Simulation summary

silicon nitride, N PKA, β-Si3N4 structure, off the threefold axes, bonded to 3 Si, 182-atom cell at 0 K, kicked along [-0.17 0.03 0.14 1], 56° from pointing at a bonded neighbour, on a line that passes 1.4 Å from the Si atom 1.0 Å ahead; r2SCAN molecular dynamics; max. PKA displacement (E_PKA = 11.9 eV): 2.11 Å; max. PKA displacement (E_PKA = 14.3 eV): 2.73 Å; max. PKA displacement (E_PKA = 17.2 eV): 3.09 Å; max. PKA displacement (E_PKA = 18.8 eV): 3.33 Å; max. PKA displacement (E_PKA = 20.6 eV): 4.92 Å
amorphous SiO2 with 4.1 OH per nm², band of the O-H stretch of hydrogen-bonded OH bonded to Si (the lower in wavenumber of 2 such; one mode per cell) at the reacting site after the step O-H* + SiMe3Cl → O-SiMe3* + HCl, 1.5 nm² cell; DFT-PBEsol (remark: one small patch, and a learned potential made the glass; the product may have lower forms); mean bond length ⟨r⟩ of the stretching bonds: 1.001 Å